Calculated properties

HgPbSeTe (space group P3m1)
functional: PBEsol
ΔEf: -0.2 eV per atom

AlTaTi (space group P6₃/mmc)
functional: HSE06
remark: doubtful: it includes the strain energy of another functional's geometry
ΔEf: -0.4 eV per atom

MnSrBa₂O₆ (space group Fm3̄m)
functional: PBEsol
ΔEf: -2.3 eV per atom

Ni₃Co₂W₂ (space group Cmmm)
functional: BEEF-vdW
remark: doubtful: it includes the strain energy of another functional's geometry
ΔEf: 0.1 eV per atom

Cu₂Fe₃Ir₃ (space group Cmmm)
functional: PET-OMat-S (machine-learned potential)
ΔEf: 0.1 eV per atom

GaInK₂Te₄ (space group C2)
functional: r²SCAN
ΔEf: -0.8 eV per atom

Ga₃Li (space group Cmmm)
functional: PBEsol
ΔEf: -0.2 eV per atom

ThNa₂P₂ (space group P3̄m1)
functional: r²SCAN
ΔEf: -1.1 eV per atom

NbTi₅ (space group P6/mmm)
functional: PBEsol
ΔEf: 0.0 eV per atom

Pd2GeSe6 (space group C2/m)
functional: r²SCAN
remark: doubtful: it includes the strain energy of another functional's geometry
ΔEf: -0.3 eV per atom

α-ThSi2-type lanthanum disilicide
functional: PET-MAD-S 1.6 (machine-learned potential)
ΔEf: -0.7 eV per atom
measured: formation enthalpy -44.4 kcal/mol (298 K)

AlAgTi (space group P6₃/mmc)
functional: PBEsol
ΔEf: -0.2 eV per atom

AlLu₄SiNO₈ (space group P2₁/c)
functional: BLYP
remark: doubtful: it includes the strain energy of another functional's geometry
ΔEf: -3.4 eV per atom

IrLiRbCl₆ (space group P3̄1c)
functional: PBEsol
ΔEf: -1.1 eV per atom

CdAg₂SiS₃Te (space group Pm)
functional: PBEsol
ΔEf: -0.3 eV per atom

C₂₄H₁₂Cl₆ (space group P1̄)
functional: LDA
remark: doubtful: it includes the strain energy of another functional's geometry
ΔEf: 0.1 eV per atom